First-principles data

1. SmMnSi [P4/nmm], (100) surface, 5.9 Å film: PBEsol+SOC electronic density of states near the Fermi level (within about 0.2 eV) 3.667 states/eV per atom, maximum atom-resolved spin moment 5.515 μB, maximum on-site orbital magnetic moment (absolute value) 1.965 μB
2. hexagonal Ga3Mg3Pd2Rh [P-62m], substitutional Ca on the Mg site (Ca_Mg), 1 in every 9 substituted: TM (remark: doubtful: it includes the strain energy of another functional's geometry) substitutional energy 0.5 eV
3. Cu4SiGe [Imma]: SCAN+rVV10 (remark: doubtful: it includes the strain energy of another functional's geometry) E_form 0.0 eV/atom
4. ζ-C3V4, (11-20) surface, thickness t = 4.3 Å: N12 work function Φ 3.7 eV